DFT results

orthorhombic ordered Ge0.25Si0.75(100) slab (Fmm2), film thickness: 9.7 Å, termination: H by GGA-PBE => EA 3.68 eV
wurtzite InSb(11-20) slab, slab thickness = 4.6 Å by GGA-PBEsol => EA 3.70 eV [lab value: InSb (F-43m): electron affinity = 4.4 eV]
antifluorite Li2Te(110) slab (Fm-3m), slab thickness = 11.5 Å by HSE06@PBE => EA 2.25 eV
rhombohedral CaTlScN2(11-20) slab (R3m), slab thickness = 3.4 Å by rev-vdW-DF2 => EA 2.40 eV
wurtzite GaAs (P63mc), (11-20) surface, 6.0 Å film by vdW-DF-C09 => EA 4.44 eV [lab value: GaAs (cubic, F-43m): electron affinity = 4.07 eV]
monoclinic Ca2VN3(001) slab (C2/c), slab thickness = 11.5 Å by GGA-PBE => EA 2.91 eV
Sb4Se5S (Pmn21), sheet, 2 layers by PBE+D3(BJ) => EA 4.24 eV
trigonal ordered Mg0.5Zn0.5O(11-20) slab (P3m1), slab thickness = 4.9 Å by r2SCAN+rVV10 => EA 3.28 eV
orthorhombic ordered Si0.5Sn0.5(010) slab (Amm2), film thickness: 6.4 Å, termination: H by GGA-PBE => EA 3.96 eV
ZrGeO4, film with its surfaces parallel to the (001) planes, thickness ~10 Å, Se replacing the outermost O atoms by GGA-PBEsol => EA 4.55 eV
rock-salt PbSe (Fm-3m), (110) surface, 17.5 Å film by GGA-PBE => EA 3.94 eV [lab value: PbSe (Fm-3m): electron affinity = 4.2 eV]
trigonal InGaNAs(11-20) slab (P3m1), slab thickness = 3.6 Å by RPBE => EA 3.59 eV